Calculated properties

ScAlO3 in Cm, -2.4% uniaxial strain along [100]; GGA-PBEsol (remark: doubtful); hole effective mass m<sub>h</sub>* harmonically averaged over directions 1.556 m0
La2YLuO6 in P3m1, -0.75% biaxial strain in the (0001) plane; GGA-PBE (remark: doubtful); hole effective mass m<sub>h</sub>* harmonically averaged over directions 1.270 m0
Ga<sub>3</sub>PAs<sub>2</sub> in No. 8, +2.4% strain applied along the [001] axis; GLLB-SC; hole effective mass m<sub>h</sub>* harmonically averaged over directions 0.153 m0
Ga<sub>3</sub>InO<sub>6</sub> in No. 8, (010)-plane biaxial strain: +2%; GGA-PBEsol; hole effective mass m<sub>h</sub>* harmonically averaged over directions 3.663 m0; strain energy 7.871 meV per atom; average in-plane stress (tensile positive) 5.688 GPa
CaTiMoO6 in P312; LAK (remark: doubtful); hole effective mass m<sub>h</sub>* harmonically averaged over directions 2.066 m0
Al<sub>2</sub>Ga<sub>2</sub>ScN<sub>5</sub> in No. 160, pressure: 5 GPa; SCAN; hole effective mass m<sub>h</sub>* harmonically averaged over directions 0.661 m0
calcium titanate in No. 221, lattice fixed to that of CaZrO<sub>3</sub>; r²SCAN (remark: doubtful); hole effective mass m<sub>h</sub>* harmonically averaged over directions 1.339 m0
Hf2SnSiO8 in I-4m2, -4.5% biaxial strain in the (110) plane; LAK; hole effective mass m<sub>h</sub>* harmonically averaged over directions 3.601 m0
Nb<sub>2</sub>LiNaO<sub>6</sub> in No. 146, -0.8% strain applied along the [0001] axis; GGA-PBEsol; hole effective mass m<sub>h</sub>* harmonically averaged over directions 2.549 m0; strain energy 0.448 meV per atom; uniaxial stress (tension positive) -1.379 GPa
CdSn5O6 in Cm; PBE+D3(BJ); hole effective mass m<sub>h</sub>* harmonically averaged over directions 1.077 m0
Mg<sub>5</sub>S<sub>4</sub>Te in No. 119; GGA-PBE; hole effective mass m<sub>h</sub>* harmonically averaged over directions 0.631 m0
AgScBr<sub>4</sub> in No. 10, -0.8% strain applied along the [001] axis; vdW-DF-C09; hole effective mass m<sub>h</sub>* harmonically averaged over directions 0.952 m0; strain energy 0.178 meV per atom; uniaxial stress (tension positive) -0.266 GPa